compound; symmetry; system; theory; remark; result
InN; P63mc, #186; wurtzite-type, stretched along [10-10] with transverse and shear stresses relaxed to zero; r²SCAN; -; "true tensile stress (at 1% tensile strain) 1.61 GPa; true tensile stress (at 2.5% tensile strain) 4.05 GPa; true tensile stress (at 5% tensile strain) 8.19 GPa; true tensile stress (at 7.5% tensile strain) 12.2 GPa; true tensile stress (at 10% tensile strain) 16.0 GPa; true tensile stress (at 12.5% tensile strain) 19.5 GPa"
RuSi; Pm-3m; under a constant hydrostatic pressure of 8 GPa, in tension along [111], other stresses relaxed, stress and strain counted from the hydrostatic state; RPBE; past the first instability in r2SCAN; "true tensile stress (at 25% tensile strain) 22.3 GPa; true tensile stress (at 27.5% tensile strain) 22.4 GPa; true tensile stress (at 30% tensile strain) 22.4 GPa; true tensile stress (at 32.5% tensile strain) 22.2 GPa; true tensile stress (at 35% tensile strain) 22.2 GPa; true tensile stress (at 37.5% tensile strain) 22.0 GPa"
CuBe; Pm-3m, #221; under [110] uniaxial tensile stress; GGA-PBEsol; past the first instability in r2SCAN; "true tensile stress (at 22.5% tensile strain) 30.8 GPa; true tensile stress (at 25% tensile strain) 30.0 GPa"
NiAl; Pm-3m, #221; uniaxial tension along [100] superimposed on a constant hydrostatic tensile stress of 2 GPa, other stress components relaxed, stress and strain relative to the hydrostatic state; GGA-PBEsol; -; "true tensile stress (at 1% tensile strain) 1.00 GPa; true tensile stress (at 2.5% tensile strain) 2.26 GPa; true tensile stress (at 5% tensile strain) 3.93 GPa; true tensile stress (at 7.5% tensile strain) 5.33 GPa; true tensile stress (at 10% tensile strain) 6.58 GPa; true tensile stress (at 12.5% tensile strain) 7.70 GPa"